First-principles data

Ba4Pd2PtO10 (space group P21/c, No. 14) by r2SCAN -> enthalpy of formation -1.82 eV atom⁻¹
Cr2AsSe (space group P-6m2) by r2SCAN -> magnetic moment 1.75 μ_B/atom
Hf4CoP (space group P4/mcc, No. 124) by r2SCAN -> plasma frequency 2.81 eV, RMS Fermi velocity 2.47 ×10⁵ m/s, λ × ρ_0 18.8 ×10⁻¹⁶ Ω m², smallest principal plasma frequency 2.23 eV, largest intraband plasma frequency 3.69 eV, ρ × λ (best axis) 13.0 ×10⁻¹⁶ Ω m²
perovskite NdTiO3 by r2SCAN+U (remark: 4f levels left out; 4f moments left out) -> pressure coefficient of the band gap dE_g/dP -15.7 meV/GPa, theoretical hydrostatic deformation potential of the gap (dE_g/dlnV) 2.87 eV, theoretical direct-gap volume deformation potential a_V 2.87 eV, logarithmic derivative of the magnetic moment with respect to volume 0.10, hydrostatic bulk modulus 183 GPa
Ca3Pd4Si2 (space group C2/m, No. 12) by r2SCAN -> enthalpy of formation -0.76 eV atom⁻¹
C10H9Mo2N3O8 (space group P-1, No. 2) by r2SCAN+rVV10 -> C45 -9.8 GPa, C46 1.8 GPa, C56 -0.1 GPa
Cs2Zn3ScF12 (space group R-3m) by r2SCAN -> real permittivity ε′ at 633 nm 1.6, absorptive part ε_2 of the complex permittivity for 633 nm light 0.57
LiBiP2O7 (space group P21, No. 4) by r2SCAN -> number of electrons in occupied 6s states per Bi atom 1.9, VBM-referenced center of mass of the occupied Bi 6s partial DOS -7.65 eV, number of electrons in occupied 6p states per Bi atom 1.2, VBM-referenced center of mass of the occupied Bi 6p partial DOS -4.47 eV, number of electrons in occupied 3p states per P atom 1.1, VBM-referenced center of mass of the occupied P 3p partial DOS -5.36 eV
perovskite-type SmRh3B by r2SCAN -> unscreened Drude plasma frequency ħω_p 3.72 eV, lowest plasmon energy 7.64 eV, total solar absorptance of an opaque surface 48 %, light transmittance τ_v of a 10 nm layer 16 %, mean imaginary part of the interband dielectric function from 800 to 2500 nm 14
MgMnF6 (space group P-31c) by r2SCAN+U -> ⟨V_Bader⟩(Mg) 4.6 Å3, ⟨V_Bader⟩(Mn) 6.1 Å3, ⟨V_Bader⟩(F) 13.2 Å3
TiW2B2 (space group P4/mbm, No. 127) by r2SCAN -> real permittivity ε′ at 633 nm 6.2, absorptive part ε_2 of the complex permittivity for 633 nm light 28
C16H13F6N5O (space group P1, No. 1) by r2SCAN+rVV10 shifted to the HSE06 gap -> direct absorption onset at α = 1 μm⁻¹ 5.30 eV, theoretical absorption edge offset above E_g 0.42 eV, direct absorption onset at α = 10 μm⁻¹ 5.44 eV, direct optical absorption coefficient α at λ = 589 nm 0.00 per μm, ideal solar cell efficiency η (thickness L = 0.5 μm, direct absorption) 0.0 %
CaFe2(SeO3)4 (space group P1, No. 1) by r2SCAN+U -> ⟨V_Bader⟩(Ca) 13.2 Å3, ⟨V_Bader⟩(Fe) 7.6 Å3, ⟨V_Bader⟩(Se) 14.5 Å3, ⟨V_Bader⟩(O) 14.5 Å3
HfTi3N4 (space group Cmmm, No. 65) by r2SCAN -> electric field gradient (EFG) V_zz at hafnium nuclei 0.71 ×10²¹ V/m², hafnium electric field gradient (EFG) asymmetry parameter 0.52, magnitude of the Hf quadrupole coupling constant 57.8 MHz, highest pure quadrupole resonance frequency of hafnium 12.0 MHz
KPd2F5 (space group Pnma) by r2SCAN -> theoretical bandgap energy 1.04 eV
SmAgS2 (space group P43212, No. 96) by r2SCAN (remark: 4f levels left out) -> theoretical minimum direct energy gap 2.17 eV